First-principles data

Formula  Symmetry  System  Method  Remark  Result
Ru4CoNi3  Imm2  at 20 GPa  PBEsol  -  density of states within about 0.2 eV of the Fermi level 1.091 states/eV per atom; spin polarisation near the Fermi level -5.61 %; largest spin moment on one atom 0.788 μB
NbSSe  P3m1  -  r²SCAN+D3(BJ)  -  volume 21 Å³/atom
MoAsP  Pca21  -  r2SCAN  -  longest distance from P to its first shell of neighbours 2.510 Å
C26H12F6P2S4  P-1  -  rVV10  without LO-TO splitting  highest zone-center phonon frequency 3145 cm-1